Simulation summary

DFT-LDA predicts that Sn2GeSi (Pmm2, No. 25) (+2% biaxial (001) strain at constant perpendicular cell length) has a strain energy of 8.617 meV atom⁻¹ and a ⟨σ∥⟩ (tension positive) of 2.435 GPa.
GGA-PBEsol predicts that CdFeTe2 (P-4m2) has a magnetic moment per atom of 0.00 μB per atom.
EAM (force field) gives CuAg2Co9 (Pm, No. 6) (+1.5% [100]/[010] shear strain) a strain energy of 0.499 meV atom⁻¹ and a σ_shear of 0.864 GPa.
DFT-LDA predicts that NbFeLiO4 (Imma, No. 74) (-2.4% [100] uniaxial strain) has a magnetic moment per atom of 0.57 μB per atom.